Calculated properties

formula  functional  result
O₂ on (0001)-oriented osmium strained by -1%, with an oxygen adlayer of 3/4 monolayer  BEEF-vdW (VASP)  ΔE‡(O₂ dissociation) 0.93 eV; E_ads(O₂, dissociative) -1.83 eV; work function Φ before O₂ reaches the surface 6.38 eV
O₂ on O-precovered 1 ML Re/W(110) (3/4 ML O, -4.8% strain)  BEEF-vdW (Quantum ESPRESSO)  ΔE‡(O₂ dissociation) 0.14 eV; E_ads(O₂, dissociative) -3.81 eV
O₂ on O-precovered 1 ML Cd/W(110) (1/4 ML O, +6% strain)  PET-MAD (a learned potential)  ΔE‡(O₂ dissociation) 0.00 eV; E_ads(O₂, dissociative) -5.85 eV
O₂ on bare Zn_ML/Os(0001) (ε = -4.9%)  the mean of r2SCAN and BEEF-vdW  ΔE‡(O₂ dissociation) 0.097 eV; E_ads(O₂, dissociative) -3.32 eV; work function Φ before O₂ reaches the surface 4.72 eV
O₂ on (0001)-oriented rhenium strained by -3%, with an oxygen adlayer of 1/2 monolayer  PET-MAD (a learned potential)  ΔE‡(O₂ dissociation) 0.00 eV; E_ads(O₂, dissociative) -7.82 eV
O2 on a monolayer of Re on Os(0001) at -4.2% strain, with oxygen at 3/4 ML  r2SCAN (VASP)  ΔE‡(O₂ dissociation) 0.48 eV; E_ads(O₂, dissociative) -5.12 eV; work function Φ before O₂ reaches the surface 6.33 eV
O2 on W(110), with oxygen at 3/4 ML  r2SCAN (VASP)  ΔE‡(O₂ dissociation) 0.00 eV; E_ads(O₂, dissociative) -7.52 eV; work function Φ before O₂ reaches the surface 5.88 eV
O₂ on bare Au_ML/Nb(110) (ε = +6.5%)  PET-MAD (a learned potential, free layers: 2, layers: 4)  ΔE‡(O₂ dissociation) 0.00 eV; E_ads(O₂, dissociative) -8.07 eV
O₂/Au(111) (clean surface, strain ε = +4%)  PET-MAD (a learned potential)  ΔE‡(O₂ dissociation) 0.00 eV; E_ads(O₂, dissociative) -2.19 eV
O2 on a monolayer of Rh on Ir(111), with oxygen at 3/8 ML, beside the pair  BEEF-vdW (VASP)  ΔE‡(O₂ dissociation) 0.28 eV; E_ads(O₂, dissociative) -1.89 eV; work function Φ before O₂ reaches the surface 6.35 eV
O₂ on 1 ML Zn/Ir(111) (clean surface)  PET-MAD (a learned potential)  ΔE‡(O₂ dissociation) 0.00 eV; E_ads(O₂, dissociative) -6.62 eV
O2 on Pt(111) at +2% strain, with oxygen at 3/8 ML, away from the pair  PET-MAD (a learned potential)  ΔE‡(O₂ dissociation) 0.00 eV; E_ads(O₂, dissociative) -2.90 eV
O2 on Co(0001) at +6% strain, bare  r2SCAN (VASP, k points: 12)  ΔE‡(O₂ dissociation) 0.00 eV; E_ads(O₂, dissociative) -5.90 eV; work function Φ before O₂ reaches the surface 4.54 eV
O₂ on a Zn monolayer on Ru(0001) with 1/4 ML of preadsorbed O  PET-MAD (a learned potential)  ΔE‡(O₂ dissociation) 0.00 eV; E_ads(O₂, dissociative) -5.04 eV
O₂ on a Ru monolayer on Re(0001) with 3/4 ML of preadsorbed O  HSE06 (our DFT code)  ΔE‡(O₂ dissociation) 0.80 eV; E_ads(O₂, dissociative) -3.33 eV; work function Φ before O₂ reaches the surface 6.65 eV
O₂ interacting with the Nb(110) slab carrying 1/2 ML of chemisorbed oxygen  BEEF-vdW (VASP)  ΔE‡(O₂ dissociation) 0.00 eV; E_ads(O₂, dissociative) -7.85 eV; work function Φ before O₂ reaches the surface 5.15 eV
O₂ on a Pd monolayer on Pt(111) with 3/4 ML of preadsorbed O  PET-MAD (a learned potential)  ΔE‡(O₂ dissociation) 1.1 eV; E_ads(O₂, dissociative) -0.23 eV
O₂/Be(0001) (clean surface, strain ε = -4.8%)  the mean of r2SCAN and BEEF-vdW  ΔE‡(O₂ dissociation) 0.13 eV; E_ads(O₂, dissociative) -7.72 eV; work function Φ before O₂ reaches the surface 5.45 eV
O2 on a monolayer of Os on Rh(111) at -2.5% strain, with oxygen at 3/4 ML  PET-MAD (a learned potential)  ΔE‡(O₂ dissociation) 0.00 eV; E_ads(O₂, dissociative) -4.34 eV
O₂ on 1 ML Pt/Ru(0001) (clean surface)  r2SCAN (our DFT code)  ΔE‡(O₂ dissociation) 0.63 eV; E_ads(O₂, dissociative) -0.854 eV; work function Φ before O₂ reaches the surface 5.47 eV
O₂ on 1 ML Zn/Co(0001) (clean surface)  PET-MAD (a learned potential)  ΔE‡(O₂ dissociation) 0.00 eV; E_ads(O₂, dissociative) -5.04 eV
O₂ on O/V(110) (3/8 ML O*, adjacent to the pair)  PET-MAD (a learned potential)  ΔE‡(O₂ dissociation) 0.00 eV; E_ads(O₂, dissociative) -10.5 eV
O₂ interacting with the Sc(0001) slab carrying 1/2 ML of chemisorbed oxygen  r2SCAN (our DFT code, vacuum ang: 20)  ΔE‡(O₂ dissociation) 0.00 eV; E_ads(O₂, dissociative) -13.6 eV; work function Φ before O₂ reaches the surface 3.25 eV
O₂ on O/Ni(111) (3/8 ML O*, remote from the pair)  r2SCAN (our DFT code)  ΔE‡(O₂ dissociation) 0.00 eV; E_ads(O₂, dissociative) -2.10 eV; work function Φ before O₂ reaches the surface 6.28 eV